DFT results

crystal & space group & case & functional & remark & axial ⁹¹Zr hyperfine coupling b (A∥ = a + 2b) [MHz] \\
\hline
monoclinic ZrO2 & P21/c & Os on Zr's site, charge -3, spin 1/2, about C1 symmetry, nucleus: Zr with 7 O at 2.06 to 2.22 Å, 3.55 Å from the atom with the most spin & DD-PBE0 on HSE06 geometries & hardly checked against measurements for such a metal; this charge is never the stable one; the isotropic part lacks core polarization & -0.86 \\